Calculated properties

DFT (r2SCAN) run on BaMgIrO6 [P312] finished: effective mass of electrons in the (001) plane = 7.0 m0, electron mass parallel to the c-axis = 5.0 m0
DFT (r2SCAN) run on Li4MgPoO6 [C2] finished: electron mass 10° off the [101] direction = 0.62 m0, electron effective mass along b = 0.73 m0, electron mass 10° off the [10−1] direction = 1.1 m0
DFT (r2SCAN) run on GeF3 [R-3] finished: effective mass of electrons in the (001) plane = 1.0 m0, electron mass parallel to the c-axis = 0.72 m0
DFT (r2SCAN) run on GaRbPH [P3m1] finished: effective mass of electrons in the (001) plane = 0.13 m0, electron mass parallel to the c-axis = 0.56 m0
r2SCAN+rVV10 run on HfNaKBr₆ [P-31c] finished: effective mass of electrons in the (001) plane = 6.2 m0, electron mass parallel to the c-axis = 14 m0
r2SCAN+rVV10 run on C₁₅H₁₃MnN₂O₄ [P-1] finished: electron mass 8° off the [1−10] direction = 23 m0
DFT (r2SCAN) run on Hf₂MgRb₂O₆ [R-3] finished: effective mass of electrons in the (001) plane = 0.50 m0, electron mass parallel to the c-axis = 0.76 m0
r2SCAN+U run on UPO₄F [Pnma] finished: electron effective mass along b = 41 m0, effective mass of electrons along the crystallographic a axis = 47 m0